Simulation summary

## the reaction chd* → cyclo[CH2CHCHCHCHCH]* + H* on Mo(110) precovered with 10.7 F per nm², 1.12 nm² cell, chd: 1,3-cyclohexadiene
harmonic transition-state theory on r2SCAN+rVV10//rev-vdW-DF2 results
remark: the same calculation in rev-vdW-DF2 missed its lab check on clean surfaces' barriers; the layer has a lower arrangement that the search missed; the layer rearranges into a higher form than its reference, and a lower one may exist; any barrier to entering the layer is left out; may be too fast, as any rise to the separated fragments isn't counted
log₁₀ of the reaction probability per gas-surface collision at 300 °C, without blocking by the layer: 0.0

## m-hafnium oxide, N–Sn defect pair (N_O–Sn_Hf), charge 0, spin 1/2, on the O site with 3 Hf at a mean 2.08 Å, about C1 symmetry, nucleus: Sn with 5 O at 2.03 to 2.15 Å and 1 N at 2.06 Å, part of the defect, 2.06 Å from the atom with the most spin
PBEsol on HSE06 geometries results
remark: this charge is never the stable one
∫(ρ↑ − ρ↓) dV over the atom's Voronoi cell: -0.002 electrons

## hexafluoroacetylacetone (enol) adsorbed on bare GaN(10-10), coverage 1.01 per nm², intact
r2SCAN+rVV10 results
remark: at best metastable, as a reacted form is lower in r2SCAN+rVV10
deformation energy of the surface: 0.87 eV
adsorbate distortion energy: 3.05 eV
adsorbate-surface interaction energy E_int at the adsorbed geometry: -6.71 eV
ΔEc,nl on adsorption (nonlocal dispersion term): -0.66 eV

## amorphous ternary oxide containing indium and gallium in a mole ratio of 1 to 2, O atom (bonded to 3 Ga; 3.95 Å from the defect) at an O vacancy (charge +2; the missing O was bonded to 2 In and 1 Ga; nearest metals In at 1.6 Å, Ga at 2.6 Å, In at 2.6 Å, Ga at 3.1 Å and Ga at 3.6 Å)
r2SCAN results
remark: not checked against measurements; a learned potential made the glass; includes a lasting rearrangement of the glass; without the cell's charged background, about 0.2 eV higher per unit of positive charge; with the core hole its sign may differ
O 1s binding energy shift without final-state effects, relative to the O average in the defect-free film: 0.57 eV
O 1s binding energy shift in the initial-state approximation, relative to the same atom without the defect: -0.21 eV

## low-density amorphous InGaZnO4 (4.75 g/cm³), H atom (neighbours Zn at 1.53 Å (which has 2 O); nearest O at 3.10 and 3.13 Å) at an O vacancy with one H 3.0 Å away (charge -1; as H on metal; the missing O was bonded to 2 In and 1 Zn; the metals nearest to the vacant site are In at 1.4 Å, In at 2.4 Å, Zn at 2.6 Å, Ga at 3.1 Å and In at 3.7 Å)
LAK on r2SCAN geometries results
remark: such values missed their lab check, which had only other elements; a learned potential made the glass; metals trap two of the electrons, and in HSE06 such forms are almost never as stable as charge +1
electric quadrupole coupling constant C_Q of the ²H nucleus: 0.077 MHz
asymmetry ηQ of the quadrupole coupling tensor: 0.03

## amorphous Ga-Zn oxide (Ga:Zn = 5:1), Ga atom (neighbours O at 1.83, 1.85 and 1.87 Å; H at 1.55 Å; nearest metal Ga at 3.08 Å; 1.55 Å from the defect) at an O vacancy holding one H (charge -1; as H on metal; the missing O was bonded to 3 Ga and 1 Zn; nearest metals Ga at 1.6 Å, Ga at 1.7 Å, Ga at 2.3 Å, Zn at 2.6 Å and Ga at 3.4 Å)
LAK ΔSCF on r2SCAN geometries results
remark: not checked against measurements; a learned potential made the glass; metals trap two of the electrons; without the cell's charged background, about 0.2 eV higher per unit of positive charge
Ga 2p BE shift vs. mean Ga BE of the defect-free film: -0.38 eV

## rutile GeO2 (P42/mnm), Al on Ge's site next to Sb on Ge's site, charge 0
r2SCAN results
remark: such values missed their lab check
O 1s binding-energy shift from the defect-free crystal in the initial-state approximation (average of 2 atoms 1.2 Å from the defect center): -0.13 eV
O 1s binding-energy shift from the defect-free crystal in the initial-state approximation (average of 2 atoms 2.4 Å from the defect center): -0.54 eV
O 1s binding-energy shift from the defect-free crystal in the initial-state approximation (average of 2 atoms 2.5 Å from the defect center): 0.43 eV
O 1s binding-energy shift from the defect-free crystal in the initial-state approximation (average of 2 atoms 3.1 Å from the defect center): -0.66 eV
O 1s binding-energy shift from the defect-free crystal in the initial-state approximation (average of 2 atoms 3.2 Å from the defect center): 0.41 eV
O 1s binding-energy shift from the defect-free crystal in the initial-state approximation (average of 2 atoms 3.7 Å from the defect center): 0.07 eV

## hydroxylated α-cristobalite SiO2(101) (single silanols, 4.9 OH/nm²), band of the N-C stretch of CH3 bonded to N (mixed with the C-C stretch of CH3 bonded to C; one mode per cell) at the reacting site before the step O-Hf(NEtMe)(OH)2* + H2O → O-Hf(OH)3* + HNEtMe (earlier: Hf(NEtMe)4 binds at O-H and loses NEtMe as HNEtMe, then H2O replaces the grafted group's NEtMe with OH, releasing HNEtMe (twice)), cell area 1.6 nm²
PBEsol results
mean internuclear distance r of the bonds taking part in the stretch: 1.452 Å

## bare RuAl(110), ordered monolayer of the carboxylic acid C8H8O2 (R-COOH → RCOO* + ½ H2, R = benzyl)
BEEF-vdW on rev-vdW-DF2 geometries results
remark: not checked against measurements; r2SCAN+rVV10's magnetism here may be an artefact; a small difference, which magnifies errors; at one density or more, a ring has leant over, and binds through its carbons
energy change per molecule added on taking the packing density from 3.19 to 3.99 per nm² (negative if energy is released): -2.1 eV

## β-Ga2O3(010), bare and reconstructed, recoil ejection of Ga from the surface, 14.6 eV primary knock-on atom Ga, 0.29 Å deeper than the outermost atom, 4 Ga–O bonds to the slab, directed along the normal toward vacuum, 1.37 nm² cell, 0 K, one simulation
r2SCAN molecular dynamics results
atomic-sphere magnetic moment of the Ga at t = 8.51 fs: 0.00 Bohr magnetons
atomic-sphere magnetic moment of the Ga at t = 18 fs: 0.00 Bohr magnetons
atomic-sphere magnetic moment of the Ga at t = 26.99 fs: 0.27 Bohr magnetons
atomic-sphere magnetic moment of the Ga at t = 38.98 fs: 0.04 Bohr magnetons
atomic-sphere magnetic moment of the Ga at t = 51.81 fs: 0.01 Bohr magnetons
atomic-sphere magnetic moment of the Ga at t = 63.22 fs: 0.01 Bohr magnetons

## 4H-silicon carbide, Ga atom occupying a Si lattice site complexed with a vanadium atom occupying a Si lattice site, 4H polytype, charge -1, spin 1/2, on the hexagonal site of Si and the quasi-cubic site of Si, about Cs symmetry, nucleus: Si with 4 C at 1.85 to 1.90 Å, 3.11 Å from the atom with the most spin, mean of 2 alike
PBEsol on HSE06 geometries results
∫(ρ↑ − ρ↓) dV over the atom's Voronoi cell: 0.011 electrons

## conversion of adsorbed CH3CH2I to adsorbed CH3CHI plus adsorbed hydrogen on Ru(0001) covered beforehand by 2.9 TMM per nm², 1.02 nm² cell, tmm: trimethylenemethane
harmonic transition-state theory on r2SCAN+rVV10//rev-vdW-DF2 results
remark: the same calculation in rev-vdW-DF2 missed its lab check on clean surfaces' barriers; further bonds break past the saddle
log₁₀ of the forward rate constant kf (s⁻¹) at 200 °C: 0.4
log₁₀ of the forward rate constant kf (s⁻¹) at 300 °C: 2.3
log₁₀ of the forward rate constant kf (s⁻¹) at 400 °C: 3.7
common logarithm of the rate constant of the back reaction in s⁻¹ per site, at 300 °C and unit coverages: 3.4
log₁₀ of the reaction probability per gas-surface collision at 300 °C, without blocking by the layer: -10.7

## bare Al(111) surface, ordered monolayer of the thiol C18H38S (R-SH → RS* + ½ H2, R = octadecyl), coverage 4.84 molecules nm⁻², 1 per surface cell
optB88-vdW on rev-vdW-DF2 geometries results
remark: not checked against measurements; noisy by about 0.05 eV
substrate work function before coating: 4.26 eV

## β-Si3N4 (P63/m), Ba on Si's site, with the pure elements as reservoirs
HSE06 results
remark: not checked against measurements
formation energy E_f of the defect with charge +1 for a Fermi level at the top of the valence band: 8.00 eV
formation energy E_f of the defect with charge 0 for a Fermi level at the top of the valence band: 8.53 eV

## ordered Hf0.5Zr0.5O2 (Pc), Mg–Ti defect pair (Mg_Hf–Ti_Hf), polar orthorhombic phase, Hf and Zr in alternate (001) planes, charge -1, spin 1/2, about C1 symmetry, nucleus: Ti with 7 O at 1.78 to 2.57 Å, part of the defect, 3.8 Å from the atom with the most spin
r2SCAN on HSE06 geometries results
remark: transition-metal guests' couplings missed their lab check; this charge is never the stable one; in a test radical the isotropic part was over 25% off the all-electron value
⁴⁷Ti Fermi contact term a_iso: 0.34 MHz
⁴⁷Ti anisotropic hyperfine coupling b (A∥ = a + 2b): -0.06 MHz

## Ni3Si (Pm-3m), interstitial I, most stable site, I taken from I2 gas
PBEsol on rescaled r2SCAN geometries results
remark: not checked against measurements; the lowest interstitial has a host atom off its site, which may take a high barrier to reach; the whole cell distorts with the interstitial, so it may depend much on the cell's size; the small cell strains the interstitial, raising its energy
solution energy E_sol excluding zero-point energy: 7.31 eV
dissolution energy with r2SCAN zero-point correction: 7.33 eV